Computed values

Compound  Symmetry  Case  Theory  Remark  Result
α-cristobalite SiO2(101) surface with 4.9 single silanol groups per nm²  -  band of the O-H stretch of OH bonded to Hf and Si (one mode per cell) at the reacting site before the step O-Hf(NEtMe)(OH)2* + H2O → O-Hf(OH)3* + HNEtMe (earlier: Hf(NEtMe)4 binds at O-H and loses NEtMe as HNEtMe, then H2O replaces the grafted group's NEtMe with OH, releasing HNEtMe (twice)), cell area 1.6 nm²  PBEsol  such values missed their lab check in r2SCAN+rVV10  harm. freq. 3537 cm⁻¹
diamond-cubic germanium  Fd-3m, cubic  complex of a B substitutional and F at an interstitial site, at the measured lattice, charge 0, Cs symmetry, local vibrational mode: the 2nd highest of 4, an asymmetric Ge-B-Ge stretch  RPBE  -  harmonic vibrational frequency (64-site supercell, single k-point) 594 cm⁻¹
alpha-aluminum(III) oxide  R-3c, rhombohedral  complex of a C atom occupying an Al lattice site and a Si atom occupying an Al lattice site, charge +1, C3 symmetry, local vibrational mode: the only one, 2-fold degenerate  RPBE at r2SCAN's lattice  its lab check passed, but had no case like this  harm. freq. 1091 cm⁻¹
ferroelectric orthorhombic hafnium(IV) oxide  -  complex of a N atom occupying an O lattice site and a Zr atom occupying a Hf lattice site, charge +1, at a 3-fold site of O, C1 symmetry, local vibrational mode: the only one  r2SCAN  its lab check passed, but had no case like this; the structure may be metastable in r2SCAN; may lie within the host's longitudinal optical band  harm. freq. 801 cm⁻¹
adsorbate-free Ir(111)  -  band of the bend of IrH bonded to 9 Ir (the lower in wavenumber of 2 such; one mode per cell) at the reacting site before the step Me* + H* → CH4 (earlier: CH4 dissociates at a bond to H), cell area 1.0 nm²  PBEsol  such values missed their lab check in r2SCAN+rVV10  harm. freq. 367 cm⁻¹
a-InGaZnO4 terminated by OH at an areal density of 6.9 nm⁻²  -  band of the Al-O stretch of O bonded to Al, In and Zn (mixed with the skeletal bend at Al bonded to Cl and three O; Zn-O stretch of O bonded to Al, In and Zn; the lower in wavenumber of 2 such; one mode per cell) at the reacting site after the step O-H* + O-AlCl2* → (O)2AlCl* + HCl (earlier: AlCl3 monomer binds at O-H and loses Cl as HCl), cell area 1.2 nm²  r2SCAN+rVV10  such values missed their lab check in r2SCAN+rVV10; one small patch, and a learned potential made the glass; other bonds also changed, which the equation doesn't show; the product may have lower forms  harm. freq. 601 cm⁻¹
β-phase Si3N4 (0001) surface with areal densities of 6.0 OH/nm² and 6.0 NH/nm²  -  band of the Si-O stretch of O bonded to Hf and Si (mixed with the Hf-O stretch of O bonded to Hf and Si; one mode per cell) at the reacting site after the step O-H* + HfCl4 → O-HfCl3* + HCl, cell area 1.5 nm²  rev-vdW-DF2  such values missed their lab check in r2SCAN+rVV10; the product may have lower forms  harm. freq. 979 cm⁻¹
adsorbate-free Ru(0001)  -  band of the bend of CH bonded to two C, Pt and Ru (the 8th highest in wavenumber of 8 such; 2 modes per cell) at the reacting site after the step Pt(MeCp)Me3 → C9H15Pt* + H* (Pt(MeCp)Me3 dissociates at a C-H bond of the ring's methyl), cell area 1.0 nm²  PBEsol  such values missed their lab check in r2SCAN+rVV10; the product may have lower forms  intensity-weighted mean harmonic frequency 687 cm⁻¹
hexagonal La2O3  P-3m1  Al on La's site next to Y on La's site, charge 0, C1 but nearly Cs symmetry, local vibrational mode: the 3rd highest of 4  r2SCAN  its lab check passed, but had no case like this  harm. freq. 654 cm⁻¹
adsorbate-free Rh(111)  -  band of the bend of CH bonded to two C and Ru (the 5th highest in wavenumber of 6 such; 2 modes per cell) at the reacting site after the step RuCp2 → Ru(C5H5)* + C5H5*, cell area 1.0 nm²  r2SCAN+rVV10  such values missed their lab check in r2SCAN+rVV10; the product may have lower forms  intensity-weighted mean harmonic frequency 879 cm⁻¹
dimerized Si(100) slab (2×1 reconstruction, one terminal H per dimer atom)  -  band of the rock of CH3 bonded to Al (the lower in wavenumber of 2 such; 2 modes per cell) at the reacting site after the step Si-H* + AlMe3 → Si-AlMe2* + CH4, cell area 1.2 nm²  rev-vdW-DF2  the product may have lower forms  intensity-weighted mean harmonic frequency 637 cm⁻¹
zinc-blende GaAs  F-43m  C on As's site next to Ga on As's site, charge -1, Cs symmetry, local vibrational mode: the 2nd highest of 3  PBEsol at r2SCAN's lattice  the structure may be metastable in r2SCAN; may depend on the cell's size and k-points  harm. freq. 555 cm⁻¹
hexagonal gallium mononitride  -  complex of a B atom occupying a Ga lattice site and F at an interstitial site, charge 0, C1 but nearly Cs symmetry, local vibrational mode: the 4th highest of 7  r2SCAN  may lie within the host's longitudinal optical band  harm. freq. 760 cm⁻¹; harmonic wavenumber ν̃ after ¹¹B → ¹⁰B isotope substitution of the defect boron atom 776 cm⁻¹
HfSiO4  I41/amd  B on Si's site next to Si on Hf's site, charge -2, Cs symmetry, local vibrational mode: the highest of 3, in a phonon gap  RPBE at r2SCAN's lattice  its lab check passed, but had no case like this  harm. freq. 826 cm⁻¹
cubic indium monophosphide  F-43m, cubic  complex of a N atom occupying a P lattice site and an O atom occupying a P lattice site, charge -1, C1 but nearly Cs symmetry, local vibrational mode: the 2nd highest of 5  RPBE at r2SCAN's lattice  -  harmonic vibrational frequency (64-site supercell, single k-point) 457 cm⁻¹
4H-SiC  P63mc  B on Si's site next to C on Si's site, 4H polytype, charge 0, C1 symmetry, local vibrational mode: the 2nd highest of 5 found about its light atoms, mostly of atoms other than the defect's C and B, in a phonon gap  r2SCAN  its lab check passed, but had no case like this; further local modes may be missing  harm. freq. 705 cm⁻¹; harmonic wavenumber ν̃ after ¹¹B → ¹⁰B isotope substitution of the defect boron atom 706 cm⁻¹
hydrogen-terminated Si0.5Ge0.5(100) (2×1 reconstruction, one hydrogen atom at each end of every dimer)  -  band of the rock of CH3 bonded to N (mixed with the rock of CH3 bonded to C; the higher in wavenumber of 2 such; 3 modes per cell) at the reacting site after the step Si-H* + Hf(NEtMe)4 → Si-Hf(NEtMe)3* + HNEtMe, cell area 1.2 nm²  r2SCAN+rVV10  one random arrangement of the alloy; the product may have lower forms  intensity-weighted mean harmonic frequency 1239 cm⁻¹
adsorbate-free Mo(110)  -  gain peak (mostly the antisymmetric deformation of CH3 bonded to C; the lower in wavenumber of 2 such) in the infrared difference spectrum (after less before, reacting groups only, field normal to the surface, 20 cm-1 line width) of the step SiH3(NiPr2) → SiH3* + NiPr2*, cell area 1.1 nm²  r2SCAN+rVV10  such values missed their lab check in r2SCAN+rVV10; the product may have lower forms  harm. freq. 1444 cm⁻¹
θ-TaN(0001), with a full layer of NH in the places of the next N  -  band of the bend of NH bonded to three Ta (the highest in wavenumber of 3 such; 3 modes per cell), cell area 0.9 nm²  r2SCAN+rVV10  such values missed their lab check in r2SCAN+rVV10; an idealized termination  intensity-weighted mean harmonic frequency 777 cm⁻¹; harmonic frequency ω of the deuterated analog (D for H) 641 cm⁻¹
rhombohedral lanthanum aluminium oxide  R-3c, rhombohedral  complex of a N atom occupying an O lattice site and H at an interstitial site, charge 0, C1 symmetry, local vibrational mode: the 2nd highest of 2, a bend or wag of H across its bond to N  r2SCAN  -  harm. freq. 1022 cm⁻¹
wurtzite zinc monoxide  P6_3mc, hexagonal  complex of a Ga atom occupying a Zn lattice site and a N atom occupying an O lattice site, charge 0, Cs symmetry, local vibrational mode: the 4th highest of 4, mostly of atoms other than the defect's N, in a phonon gap  r2SCAN  its lab check passed, but had no case like this  harm. freq. 285 cm⁻¹
molybdenite (moly disulfide)  P6_3/mmc, hexagonal  complex of a N atom occupying a S lattice site and a Nb atom occupying a Mo lattice site, 2H polytype, at the measured lattice, charge -1, Cs symmetry, local vibrational mode: the highest of 4  HSE06  -  harm. freq. 612 cm⁻¹
otherwise H-terminated Si0.25Ge0.75(001)-(2×1)  -  band of the scissor of BH2 bonded to two Si (one mode per cell) at the reacting site after the step B2H6(g) → BH3* + BH3(g) (at the two atoms of one dimer (bare Si and bare Si)), cell area 2.5 nm²  r2SCAN+rVV10  the product may have lower forms  harm. freq. 1056 cm⁻¹; harmonic frequency ω of the deuterated analog (D for H) 789 cm⁻¹